{"compound": "third transition state in the aqueous cleavage of the Hf-N bond of Hf(NH2)3-NHHf(NH2)3 (a cluster model of a nitrogen-rich nitride of Hf) by F⁻", "system": "3 further explicit waters, etchant at 1 mol/L, a path on which the metal first binds the new group; at this point: Hf-N breaks", "method": "ωB97M-V/SMD//B3LYP-D4", "Hf-N WBO (bond to leaving group)": 0.05, "charge of the central Hf in Knizia's intrinsic atomic orbital scheme [e]": 1.52, "intrinsic atomic orbital (IAO) charge of the departing nitrogen [e]": -0.99}